DFT results

With r2SCAN+rVV10, we obtain for the reaction [C4H7O2]* + MoCl5 → Cl* + [C4H7O2]MoCl4 at a full inhibitor layer of butanoic acid (bound by nPrCOOH + OH* → C4H7O2* + H2O; 3.4 per nm²) on amorphous SiO<sub>2</sub> surface with an OH density of 4.1 nm⁻² (in-plane cell area 1.45 nm²) (remark: an unconfirmed saddle; one patch of a glass that a learned potential made; the slab has a lower form) a Bader charge of the reacting Si atom at the transition state of 3.27 e, a Bader charge of the reacting O atom at the transition state of -1.29 e, a Bader charge of the reacting Mo atom at the transition state of 2.17 e and a Bader charge of the reacting Cl atom at the transition state of -0.61 e.